α-cristobalite SiO2(101) with 4.9 single silanols per nm², O atom (in a molecule with no bond to the surface; bonded to C and Si; one of 2 alike) of intact adsorbed (3-aminopropyl)triethoxysilane, coverage 0.61 per nm² by PBEsol ΔSCF on r2SCAN+rVV10 geometries (remark: not checked against measurements) => core-level O 1s binding-energy shift (relative to O bonded to C and Si in gaseous APTES) 0.11 eV
ordered Hf0.5Zr0.5O2 (space group Pc), tungsten replacing hafnium next to yttrium replacing hafnium, polar orthorhombic phase, Hf and Zr in alternate (001) planes, charge 0, spin 1/2, about C1 symmetry, nucleus: Hf with 7 O at 2.08 to 2.22 Å, 3.75 Å from the atom with the most spin by DD-PBE0 on HSE06 geometries (remark: hardly checked against measurements for such a metal; the isotropic part lacks core polarization) => isotropic component of the ¹⁷⁷Hf hyperfine tensor 1.64 MHz, ¹⁷⁷Hf anisotropic hyperfine parameter b (A∥ = a + 2b) 0.26 MHz
pristine (10-10) face of AlN, ordered monolayer of the sulfonic acid C18H38O3S (R-SO3H → RSO3* + H*, R = octadecyl, H* on a surface anion), packing density 4.32 molecules/nm², 2 per supercell by BEEF-vdW on rev-vdW-DF2 geometries (remark: this kind of calculation missed its lab check; such changes were mostly too negative) => WF shift vs. uncoated substrate (flat-band vacuum-level step) -0.61 eV
(-111) facet of monoclinic HfO2 hydroxylated to 2.3 terminal and 2.3 bridging OH sites per nm², band of the antisymmetric Hf-O stretch of O bonded to two Hf and Ru (mixed with the antisymmetric Hf-O stretch of O bonded to three Hf and Ru; Ru-C stretch of CH bonded to two C and Ru; one mode per cell) at the reacting site after the step O-H* + RuCp2 → O-Ru(C5H5)* + CpH, 1.3 nm² surface cell by r2SCAN+rVV10 (remark: the product may have lower forms) => mean length of the bonds involved in the stretch 2.063 Å, longitudinal Cartesian force constant between the bonded atoms 7.2 eV/Å²